Simulation summary

O vacancy with added S near the amorphous SiO2/amorphous InGaZnO4 interface (0.8 Å into the a-InGaZnO4 from interface 1) was studied in r2SCAN (remark: one site in one model; a metastable level in HSE06; the glass itself may hold the carrier; the passivant doesn't stay bonded at the defect; includes a wider rearrangement of the stack; an unsure charge correction; its depth differs with its charge; the same calculation in HSE06 missed its lab check), where its Fermi level above the amorphous InGaZnO4 VBM at which charge states +5 and +4 have equal formation energy equals 0.83 eV.